Computed values

1. F_Al defect 4.7 Å below the Al(111) surface, F displaced from the lattice site after relaxation: rev-vdW-DF2 (remark: this method missed its lab check on pure metals) substitution energy (F taken from gaseous HF minus ½ H2, Al returned to solid Al) 0.03 eV
2. Cl_Cu defect 4.1 Å below the Cu(111) surface: rev-vdW-DF2 (remark: this method missed its lab check on pure metals) substitution energy (Cl taken from gaseous HCl minus ½ H2, Cu returned to solid Cu) 2.18 eV
3. In in place of one Rh atom 0.7 Å below the stepped Rh(211) surface: r2SCAN+rVV10 on rescaled rev-vdW-DF2 geometries (remark: the same calculation in rev-vdW-DF2 missed its lab check on pure metals; the slab may have a lower magnetic state) substitution energy (In taken from gaseous InH3 minus 3/2 H2, Rh returned to solid Rh) -3.93 eV, segregation energy (from the like site 4.5 Å deep, negative if this site is favored) -1.65 eV
4. Mn in place of one Ir atom in the top plane of the Ir(100) surface: r2SCAN+rVV10 on rescaled rev-vdW-DF2 geometries (remark: the same calculation in rev-vdW-DF2 missed its lab check on pure metals; the real surface reconstructs, unlike this one) substitution energy (Mn taken from a free Mn atom, Ir returned to solid Ir) -4.64 eV, segregation energy (from the like site 3.8 Å deep, negative if this site is favored) -0.40 eV
5. silver incorporated at one Si lattice site 0.4 Å beneath the TaSi2(10-12) surface (Si-terminated): r2SCAN+rVV10 on rescaled rev-vdW-DF2 geometries (remark: the same calculation in rev-vdW-DF2 missed its lab check on pure metals) substitution energy (Ag taken from solid Ag, Si returned to solid Si) 1.30 eV, segregation energy (from the like site 4.2 Å deep, negative if this site is favored) -1.22 eV
6. one phosphorus atom incorporated on the ruthenium sublattice of RuAl at 4.2 Å below the Al/Ru-terminated (110) face: r2SCAN+rVV10 on rescaled rev-vdW-DF2 geometries (remark: the same calculation in rev-vdW-DF2 missed its lab check on pure metals; the slab may have a lower magnetic state) substitution energy (P taken from gaseous PH3 minus 3/2 H2, Ru returned to solid Ru) 0.90 eV
7. Mg_Ni defect 3.8 Å beneath the Si-terminated (111) surface of NiSi2: RPBE on rescaled rev-vdW-DF2 geometries (remark: the same calculation in rev-vdW-DF2 missed its lab check on pure metals; metastable, as a structure with a displaced host atom lies lower) substitution energy (Mg taken from solid Mg, Ni returned to ferromagnetic solid Ni) 3.69 eV
8. Sc substituting for one Mo atom at a depth of 3.1 Å in Si-terminated tetragonal MoSi2(112): RPBE on rescaled rev-vdW-DF2 geometries (remark: the same calculation in rev-vdW-DF2 missed its lab check on pure metals) substitution energy (Sc taken from solid Sc, Mo returned to solid Mo) 0.75 eV, segregation energy (from the like site 5.0 Å deep, negative if this site is favored) -0.75 eV
9. Ni in place of one Si atom in the top plane of the Si-terminated NbSi2(10-12) surface, Ni relaxes off the site: r2SCAN+rVV10 on rescaled rev-vdW-DF2 geometries (remark: the same calculation in rev-vdW-DF2 missed its lab check on pure metals) substitution energy (Ni taken from ferromagnetic solid Ni, Si returned to solid Si) 1.20 eV, segregation energy (from the like site 4.1 Å deep, negative if this site is favored) -0.24 eV
10. F substituting for one Al atom in the top layer of Al/Sc-terminated Al3Sc(111), F displaced from the lattice site after relaxation: BEEF-vdW on rescaled rev-vdW-DF2 geometries (remark: the same calculation in rev-vdW-DF2 missed its lab check on pure metals) substitution energy (F taken from gaseous HF minus ½ H2, Al returned to solid Al) -1.17 eV, segregation energy (from the like site 4.9 Å deep, negative if this site is favored) -2.22 eV
11. germanium incorporated at one Al lattice site 5.3 Å beneath the Al3Ta(110) surface (Al-terminated): rev-vdW-DF2 (remark: this method missed its lab check on pure metals) substitution energy (Ge taken from solid Ge, Al returned to solid Al) 0.51 eV
12. F in place of one Pd atom 4.5 Å below the Pd(111) surface: BEEF-vdW on rescaled rev-vdW-DF2 geometries (remark: the same calculation in rev-vdW-DF2 missed its lab check on pure metals) substitution energy (F taken from gaseous HF minus ½ H2, Pd returned to solid Pd) 2.50 eV